DFT results

Zn4TeSe2S (space group I-42m, #121) / HSE / calculated minimum direct band gap: 2.41 eV / bandgap calculated with spin–orbit coupling (SOC): 2.27 eV
Ti2Ca5N6 (space group C2/c, #15) / HSE / calculated minimum direct band gap: 2.81 eV
SnZnCuAgTe4 (space group I-4, #82) / HSE / calculated minimum direct band gap: 0.41 eV / bandgap calculated with spin–orbit coupling (SOC): 0.17 eV
Bi2CuFeO6 (space group R3) / HSE / calculated minimum direct band gap: 1.71 eV / crystallographic density Dx: 8.71 g cm⁻³ / energy relative to the most stable decomposition products: 116 meV atom⁻¹
CsC2N3 (caesium dicyanamide) (space group Pbcm, #57) / HSE / calculated minimum direct band gap: 5.60 eV / bandgap calculated with spin–orbit coupling (SOC): 5.54 eV
huttonite (thorium(IV) silicate) / HSE / calculated minimum direct band gap: 7.03 eV / bandgap calculated with spin–orbit coupling (SOC): 6.93 eV
scheelite-type zirconium(IV) silicate / HSE / calculated minimum direct band gap: 6.08 eV
thortveitite-type cadmium pyrovanadate / HSE / calculated minimum direct band gap: 4.20 eV
SnHgCu2TeSe3 (space group Cm, #8) / HSE / calculated minimum direct band gap: 0.29 eV / bandgap calculated with spin–orbit coupling (SOC): 0.19 eV
Ca2InCl5 (space group Cmcm) / HSE / calculated minimum direct band gap: 4.83 eV
KHCO3 (potassium acid carbonate) (space group P2_1/c, #14) / HSE / calculated minimum direct band gap: 7.20 eV
ZrK2Te3 (space group P2_1/c, #14) / HSE / calculated minimum direct band gap: 0.74 eV / bandgap calculated with spin–orbit coupling (SOC): 0.63 eV